With LAK on r2SCAN geometries, we obtain for an O atom (bonded to 2 In and 2 Zn; 3.81 Å from the defect) at an O vacancy (charge +2; the missing O was bonded to 2 Ga and 1 Zn; nearest metals Ga at 1.8 Å, Zn at 2.0 Å, Ga at 2.1 Å, Ga at 3.3 Å and Ga at 3.7 Å) in low-density a-InGaZnO4 (ρ = 5.53 g/cm³) (remark: such values missed their lab check; a learned potential made the glass) a ¹⁷O quadrupolar coupling constant C_Q of -1.73 MHz.